DFT results

## Tl4UO5 in I4/m
r2SCAN results
cell volume per atom: 19.7 Å³/atom

## RbTmMgTe3 in Cmcm
r2SCAN+rVV10 shifted to the HSE06 gap results
RI at 589 nm (along a): 2.77
refractive index at 589 nm for light polarized along b: 2.52
n (E ∥ c, λ = 589 nm): 2.69